Calculated properties

InGaZnO4 quenched into the amorphous state at 270 K ps⁻¹, metal atom (of those within 4 Å) whose 1s level changes most at interstitial H (charge +1) by r2SCAN ΔSCF (remark: not checked against measurements; a learned potential made the glass; some sites include a lasting rearrangement of the glass) -> scatter (1σ) of the core-level Ga 2p binding-energy shift (over 12 sites where that is Ga) 0.21 eV, scatter (1σ) of the core-level In 3d binding-energy shift (over 8 sites where that is In) 0.25 eV, scatter (1σ) of the core-level Zn 2p binding-energy shift (over 12 sites where that is Zn) 0.30 eV